With TASK, we obtain for RuPSe (space group P21/c) (+2.25% biaxial strain in the (001) plane) a calculated smallest direct gap of 0.941 eV.